Within r2SCAN, Sc3RhC4 (space group Immm) (r2SCAN-relaxed structure, a < b < c) (remark: the lattice has imaginary phonons at 295 K in one or more functionals) is found to have a ballistic conductance per unit area across the (111) plane of 0.488 ×10¹⁵ S/m². The reaction HCl(g) → HCl(surface, split or whole) on initially clean AlN(10-10) with 6.5 adsorbed HCl molecules per nm² (periodic surface cell, 0.93 nm² in area) was studied in r2SCAN+rVV10 (remark: not checked against measurements), where its coverage-averaged reaction energy, 0 → this coverage equals -3.25 eV and its mean reaction energy between 4.3 nm⁻² and this coverage equals -2.60 eV. Within PBE0-D3(BJ)//ωB97X-D3(BJ), the gas-phase dissociative electron attachment e⁻ + Si(OEt)4 → Si(OEt)3 + OEt⁻ (remark: not checked against measurements) is found to have a 0 K thermochemical threshold energy of 3.55 eV. Within ωB97M-V/SMD//B3LYP-D4, the H3O⁺-promoted hydrolysis of the Si–N bond of the Si3N4 model cluster Si(NH2)F2-NH2 in water (plus 3 explicit H2O, etchant conc. 1 M, proceeding associatively) (remark: this method missed its lab check) is found to have a relative Gibbs energy of the pre-reactive complex (25 °C, separated reactants as zero) of 31.8 kJ mol⁻¹, a free-energy difference at 25 °C (first intermediate, an adduct, minus separated reactants) of -15.4 kJ mol⁻¹, a G(TS2) − G(separated reactants) for H transfer at 25 °C of -15.3 kJ mol⁻¹, a Gibbs free energy of the second intermediate (adduct) relative to the separated reactants at 25 °C of -21.9 kJ mol⁻¹, a Gibbs free energy change for forming the third intermediate (adduct) from the isolated reactants at 25 °C of -22.9 kJ mol⁻¹ and a ΔG(separated reactants → adduct Int4) at 25 °C of -69.8 kJ mol⁻¹. Within ωB97X-D3(BJ), gaseous SiMeBr2 (name: dibromo(methyl)silicon) is found to have a zero-point energy correction of 1.078 eV, a lowest harmonic frequency of 113 1/cm and a harmonic wavenumber of the highest-frequency mode of 3167 1/cm. Cu self-diffusion along the coincidence interface of Cu(111) with O-terminated α-quartz SiO2(0001) (4:1 coincidence cell, rotation angle 0°, SiO2 strained by 2.8% and 2.8%) was studied in PBEsol (remark: the same calculation in r2SCAN missed its lab check; an idealized interface), where its activation energy for Cu vacancy migration along [-101] equals 1.10 eV and its activation energy for Cu vacancy migration along [1-21] equals 1.10 eV. P occupying an Al site at the coincidence-site-lattice Σ7 (321)[-111] symmetric tilt boundary in CsCl-type NiAl (A = 0.92 nm² per solute) was studied in r2SCAN (remark: not checked against measurements), where its change in ideal work of separation per segregant atom, Rice-Wang thermodynamic model, segregant remaining at its as-fractured site (negative if embrittling) equals -0.18 eV, its areal change in separation energy caused by the solute, with no solute rearrangement to other sites on the fracture surface equals -0.03 J m⁻² and its E_seg^FS (substitutional in bulk NiAl → as-cleaved surface site, negative = bound) equals -1.20 eV. Sb on Si's site in diamond cubic Si (space group Fd-3m) (charge +1, no free-carrier scattering, 1e20 defects/cm³) was studied in PBEsol (partly with r2SCAN force constants) + T-matrix and Boltzmann transport (remark: the same calculation in r2SCAN missed its lab check on dopants that give free carriers), where its lattice thermal conductivity at 300 K with a boundary scattering length of 20 nm equals 12.1 W/mK, its lattice thermal conductivity at 300 K with a boundary scattering length of 100 nm equals 22.7 W/mK and its lattice thermal conductivity at 300 K with a boundary scattering length of 1000 nm equals 34.5 W/mK. Within r2SCAN+rVV10, the reaction Si-O + HF → Si-F + H-O of one molecule with one Si-O bond in amorphous SiO2 network averaging 1/6 OH group per Si atom (model stoichiometry Si36O75H6) (before gas exposure, at one 1.61 Å bond chosen for a low TS, where the attacked Si is 4-fold coordinated by O and the leaving O is 2-fold coordinated by Si with a bond angle of 130°) (remark: the glass is a bond-switching model) is found to have a Bader charge on the attacked Si atom of 3.26 e and an AIM charge on the departing oxygen atom of -1.63 e. An O atom (neighbours In at 2.10 Å (which has 5 O), In at 2.11 Å (5 O), In at 2.14 Å (4 O); 2.19 Å from the defect) at an O vacancy holding one H (charge -1; as H on metal; the missing O was bonded to 3 In; nearest metals In at 2.0 Å, In at 2.2 Å, In at 2.3 Å, Ga at 3.2 Å and Zn at 3.6 Å) in reduced-density amorphous InGaZnO4 (ρ = 4.75 g cm⁻³) was studied in LAK on r2SCAN geometries (remark: such values missed their lab check; a learned potential made the glass; it may ionize in a larger cell; metals trap two of the electrons, and in HSE06 such forms are almost never as stable as charge +1), where its ¹⁷O quadrupole coupling constant (C_Q) equals 3.37 MHz and its electric field gradient asymmetry parameter equals 0.49. Ge on In's site beside a vacancy of Se in free-standing monolayer InSe was studied in HSE06 (remark: not checked against measurements), where its binding energy Eb (neutral defects, positive if bound) equals 0.69 eV. Within transition-state theory on r2SCAN+rVV10, one NH3 molecule in threefold-coordinated (sp²) amorphous BN (bottleneck site of one supercell, within a ring formed by 8 B and 8 N atoms, centred 1.71 Å from the closest atom of the undistorted network, shortest contact H···B = 1.95 Å) (remark: not checked against measurements; the glass is a bond-switching model; may hold only below about 10^-11 Pa; for the intact gas, which may also react with the glass; a lower path may be missing; uncertain by an order of magnitude or more; a real film may be far more permeable) is found to have a log10 P at 25 °C for that cell (dilute-gas permeability P in mol/(m·s·Pa)) of -58.4. Within binary-encounter-Bethe (BEB) theory on Hartree-Fock orbitals with an ωB97M-V threshold, gaseous SeHF (name: fluorohydridoselenium) (remark: not checked against measurements) is found to have a maximum of the total ionization cross section σ_ion(E) for electron collisions of 5.06 Å² and an electron energy at the ionization cross section maximum of 77 eV. Within DD-RSH-CAM, Re on Hf's site in HfO2 (space group Pca21) is found to have a 0–0 transition energy for electron capture starting from charge state +1 of 3.66 eV, a lattice relaxation energy for electron capture by the +1 charge state of 1.80 eV, an average vibrational quantum for electron capture by a centre of charge +1 of 64 meV, a lower-bound estimate of the Huang–Rhys parameter S for electron trapping in charge state +1 of 28.1, a configuration-coordinate crossing-point barrier for electron capture by the +1 charge state of 0.48 eV and a luminescence band maximum for radiative capture of an electron by the defect with charge +1 of 1.85 eV. Within HSE06, interstitial H in amorphous In-Ga-O with an In/Ga atomic ratio of 1/1 (mean over sites, Fermi level at the conduction band minimum, against ½H2) (remark: a learned potential made the glass; not checked against measurements) is found to have a defect formation energy, q = +1 of -0.74 eV and an energy of formation at charge -1, taking only the hydride form for charge -1 of 1.18 eV. Within RPBE on rescaled r2SCAN geometries, a free-standing 2.27 nm thick (111) film of Cu (space group Fm-3m) (11 atomic layers, 300 K, current along [1-21]) (remark: not checked against measurements) is found to have a Sharvin conductance per unit width of 31.4 G₀/nm, a ballistic Landauer conductance per cross-sectional area G/A of 1.04 ×10¹⁵ S/m², a per-area ballistic conductance ratio (G/A)/(G/A)_bulk of 0.971 and a conductivity relative to bulk at the same constant relaxation time of 0.947.